Simulation summary

When F on O's site in amorphous InGaZnO4 (at an O site originally bonded to Ga at 1.89 Å, Ga at 1.89 Å, In at 2.20 Å, Fermi level at the conduction band minimum, against ½F2 and ½O2) is calculated with HSE06 (remark: a learned potential made the glass; not checked against measurements; one site in one model), the formation energy in charge state +1 is -0.82 eV and the formation energy in charge state -1 is 0.54 eV.